| crystal | space group | case | functional | cubic anharmonicity of the forces at classical thermal amplitudes as a percentage of the harmonic term | percent of heat-carrying phonon scattering due to four-phonon processes | percentage of lattice thermal conductivity from wave-like tunnelling |
|---|---|---|---|---|---|---|
| Na2Er2O(BO3)2 | No. 14 | T = 300 K | r²SCAN | 14 | 15 | 32 |